With GGA-PBEsol, we obtain for orthorhombic La$_{3}$Y$_{2}$Au$_{3}$ (Immm, #71) a formation enthalpy of -0.57 eV atom⁻¹.
With r²SCAN+D3(BJ)-ATM, we obtain for hexagonal Ti$_{4}$GaC$_{2}$S (P-6m2, #187) a formation enthalpy of -1.20 eV atom⁻¹.